LaNi2Zn (Pmmn)
functional: r2SCAN
ω_p: 3.70 eV
Fermi velocity v_F (rms): 4.49 ×10⁵ m/s
interconnect figure of merit ρλ: 17.4 ×10⁻¹⁶ Ω m²
smallest principal plasma frequency: 2.14 eV
Drude plasma energy (maximum over directions): 4.65 eV
product of resistivity and electron mean free path along the most favourable axis: 12.0 ×10⁻¹⁶ Ω m²

MoMnIr2 (P4/mmm)
functional: r2SCAN
ω_p: 5.89 eV
Fermi velocity v_F (rms): 5.55 ×10⁵ m/s
interconnect figure of merit ρλ: 8.75 ×10⁻¹⁶ Ω m²
smallest principal plasma frequency: 5.81 eV
Drude plasma energy (maximum over directions): 6.03 eV
product of resistivity and electron mean free path along the most favourable axis: 8.72 ×10⁻¹⁶ Ω m²

AuCd₄Li₂Pd (P4/mmm)
functional: r2SCAN
ω_p: 7.52 eV
Fermi velocity v_F (rms): 11.5 ×10⁵ m/s
interconnect figure of merit ρλ: 10.3 ×10⁻¹⁶ Ω m²
smallest principal plasma frequency: 7.38 eV
Drude plasma energy (maximum over directions): 7.60 eV
product of resistivity and electron mean free path along the most favourable axis: 10.0 ×10⁻¹⁶ Ω m²

RhTaTiV (P4mm)
functional: r2SCAN
ω_p: 3.36 eV
Fermi velocity v_F (rms): 3.65 ×10⁵ m/s
interconnect figure of merit ρλ: 17.0 ×10⁻¹⁶ Ω m²
smallest principal plasma frequency: 2.11 eV
Drude plasma energy (maximum over directions): 3.83 eV
product of resistivity and electron mean free path along the most favourable axis: 13.2 ×10⁻¹⁶ Ω m²

Ba2AuTeSe5 (Cmc21)
functional: r2SCAN+rVV10
ω_p: 1.98 eV
Fermi velocity v_F (rms): 4.69 ×10⁵ m/s
interconnect figure of merit ρλ: 61.2 ×10⁻¹⁶ Ω m²
smallest principal plasma frequency: 0.10 eV
Drude plasma energy (maximum over directions): 2.73 eV
product of resistivity and electron mean free path along the most favourable axis: 33.0 ×10⁻¹⁶ Ω m²

CoO₄Sr₂ (I4/mmm)
functional: r2SCAN+U
ω_p: 2.45 eV
Fermi velocity v_F (rms): 5.73 ×10⁵ m/s
interconnect figure of merit ρλ: 47.6 ×10⁻¹⁶ Ω m²
smallest principal plasma frequency: 0.70 eV
Drude plasma energy (maximum over directions): 2.95 eV
product of resistivity and electron mean free path along the most favourable axis: 32.7 ×10⁻¹⁶ Ω m²

Ag₃MgSr₂Zn₄ (P4̄m2)
functional: r2SCAN
ω_p: 5.31 eV
Fermi velocity v_F (rms): 6.53 ×10⁵ m/s
interconnect figure of merit ρλ: 12.6 ×10⁻¹⁶ Ω m²
smallest principal plasma frequency: 4.25 eV
Drude plasma energy (maximum over directions): 5.77 eV
product of resistivity and electron mean free path along the most favourable axis: 10.7 ×10⁻¹⁶ Ω m²

Mn₄TaZn (F4̄3m)
functional: r2SCAN
ω_p: 2.43 eV
Fermi velocity v_F (rms): 2.43 ×10⁵ m/s
interconnect figure of merit ρλ: 21.5 ×10⁻¹⁶ Ω m²

Bi₄PtRh (P2₁/c)
functional: r2SCAN+rVV10
ω_p: 3.27 eV
Fermi velocity v_F (rms): 3.81 ×10⁵ m/s
interconnect figure of merit ρλ: 19.7 ×10⁻¹⁶ Ω m²
smallest principal plasma frequency: 3.12 eV
Drude plasma energy (maximum over directions): 3.46 eV
product of resistivity and electron mean free path along the most favourable axis: 18.2 ×10⁻¹⁶ Ω m²

Fe3NiAs8 (P2/m)
functional: r2SCAN
ω_p: 2.53 eV
Fermi velocity v_F (rms): 4.23 ×10⁵ m/s
interconnect figure of merit ρλ: 33.6 ×10⁻¹⁶ Ω m²
smallest principal plasma frequency: 1.18 eV
Drude plasma energy (maximum over directions): 3.97 eV
product of resistivity and electron mean free path along the most favourable axis: 13.8 ×10⁻¹⁶ Ω m²

AgCSc₃ (Imma)
functional: r2SCAN
ω_p: 2.23 eV
Fermi velocity v_F (rms): 1.90 ×10⁵ m/s
interconnect figure of merit ρλ: 23.7 ×10⁻¹⁶ Ω m²
smallest principal plasma frequency: 1.80 eV
Drude plasma energy (maximum over directions): 2.63 eV
product of resistivity and electron mean free path along the most favourable axis: 17.9 ×10⁻¹⁶ Ω m²

GaLaMg₂N (Cmcm)
functional: r2SCAN
ω_p: 3.89 eV
Fermi velocity v_F (rms): 7.37 ×10⁵ m/s
interconnect figure of merit ρλ: 26.7 ×10⁻¹⁶ Ω m²
smallest principal plasma frequency: 0.94 eV
Drude plasma energy (maximum over directions): 5.28 eV
product of resistivity and electron mean free path along the most favourable axis: 15.7 ×10⁻¹⁶ Ω m²

Co₃Se₂Sn₂ (R3̄m)
functional: r2SCAN
ω_p: 1.68 eV
Fermi velocity v_F (rms): 2.42 ×10⁵ m/s
interconnect figure of merit ρλ: 45.8 ×10⁻¹⁶ Ω m²
smallest principal plasma frequency: 1.55 eV
Drude plasma energy (maximum over directions): 1.91 eV
product of resistivity and electron mean free path along the most favourable axis: 33.2 ×10⁻¹⁶ Ω m²

RhY₂Zn₂ (C2/c)
functional: r2SCAN
ω_p: 2.88 eV
Fermi velocity v_F (rms): 2.89 ×10⁵ m/s
interconnect figure of merit ρλ: 19.0 ×10⁻¹⁶ Ω m²
smallest principal plasma frequency: 2.19 eV
Drude plasma energy (maximum over directions): 3.33 eV
product of resistivity and electron mean free path along the most favourable axis: 15.1 ×10⁻¹⁶ Ω m²

Ag₃Ba₃Ga (C2/m)
functional: r2SCAN
ω_p: 2.20 eV
Fermi velocity v_F (rms): 3.05 ×10⁵ m/s
interconnect figure of merit ρλ: 34.0 ×10⁻¹⁶ Ω m²
smallest principal plasma frequency: 1.56 eV
Drude plasma energy (maximum over directions): 2.64 eV
product of resistivity and electron mean free path along the most favourable axis: 26.1 ×10⁻¹⁶ Ω m²

V3GaCN (P-3m1)
functional: r2SCAN
ω_p: 2.14 eV
Fermi velocity v_F (rms): 1.94 ×10⁵ m/s
interconnect figure of merit ρλ: 23.1 ×10⁻¹⁶ Ω m²
smallest principal plasma frequency: 1.00 eV
Drude plasma energy (maximum over directions): 2.53 eV
product of resistivity and electron mean free path along the most favourable axis: 17.0 ×10⁻¹⁶ Ω m²

AuRh₂Sn₄ (R3̄m)
functional: r2SCAN
ω_p: 5.84 eV
Fermi velocity v_F (rms): 8.64 ×10⁵ m/s
interconnect figure of merit ρλ: 12.7 ×10⁻¹⁶ Ω m²
smallest principal plasma frequency: 4.22 eV
Drude plasma energy (maximum over directions): 6.50 eV
product of resistivity and electron mean free path along the most favourable axis: 10.2 ×10⁻¹⁶ Ω m²

Sc3RuPt2Ge3 (Amm2)
functional: r2SCAN
ω_p: 3.64 eV
Fermi velocity v_F (rms): 4.08 ×10⁵ m/s
interconnect figure of merit ρλ: 16.8 ×10⁻¹⁶ Ω m²
smallest principal plasma frequency: 1.78 eV
Drude plasma energy (maximum over directions): 5.61 eV
product of resistivity and electron mean free path along the most favourable axis: 7.95 ×10⁻¹⁶ Ω m²

In₉Mg₁₁Pt₄ (Cmmm)
functional: r2SCAN
ω_p: 5.18 eV
Fermi velocity v_F (rms): 8.29 ×10⁵ m/s
interconnect figure of merit ρλ: 16.3 ×10⁻¹⁶ Ω m²
smallest principal plasma frequency: 4.58 eV
Drude plasma energy (maximum over directions): 6.14 eV
product of resistivity and electron mean free path along the most favourable axis: 12.6 ×10⁻¹⁶ Ω m²

AgAu₃Zn₄ (R3̄m)
functional: r2SCAN
ω_p: 8.67 eV
Fermi velocity v_F (rms): 14.1 ×10⁵ m/s
interconnect figure of merit ρλ: 9.39 ×10⁻¹⁶ Ω m²
smallest principal plasma frequency: 8.25 eV
Drude plasma energy (maximum over directions): 8.88 eV
product of resistivity and electron mean free path along the most favourable axis: 8.96 ×10⁻¹⁶ Ω m²

CuDyGe (P6₃mc)
functional: r2SCAN
ω_p: 2.18 eV
Fermi velocity v_F (rms): 4.75 ×10⁵ m/s
interconnect figure of merit ρλ: 53.9 ×10⁻¹⁶ Ω m²
smallest principal plasma frequency: 1.38 eV
Drude plasma energy (maximum over directions): 2.49 eV
product of resistivity and electron mean free path along the most favourable axis: 42.8 ×10⁻¹⁶ Ω m²

Ge₃La₂Mg₆ (P6̄2m)
functional: r2SCAN
ω_p: 1.44 eV
Fermi velocity v_F (rms): 3.58 ×10⁵ m/s
interconnect figure of merit ρλ: 91.3 ×10⁻¹⁶ Ω m²
smallest principal plasma frequency: 1.34 eV
Drude plasma energy (maximum over directions): 1.62 eV
product of resistivity and electron mean free path along the most favourable axis: 75.0 ×10⁻¹⁶ Ω m²

Sc5NiGa4 (P4/mmm)
functional: r2SCAN
ω_p: 3.38 eV
Fermi velocity v_F (rms): 4.24 ×10⁵ m/s
interconnect figure of merit ρλ: 20.6 ×10⁻¹⁶ Ω m²
smallest principal plasma frequency: 2.94 eV
Drude plasma energy (maximum over directions): 3.58 eV
product of resistivity and electron mean free path along the most favourable axis: 18.6 ×10⁻¹⁶ Ω m²

AlRuSc (I4mm)
functional: r2SCAN
ω_p: 0.52 eV
Fermi velocity v_F (rms): 2.03 ×10⁵ m/s
interconnect figure of merit ρλ: 404 ×10⁻¹⁶ Ω m²
smallest principal plasma frequency: 0.44 eV
Drude plasma energy (maximum over directions): 0.64 eV
product of resistivity and electron mean free path along the most favourable axis: 304 ×10⁻¹⁶ Ω m²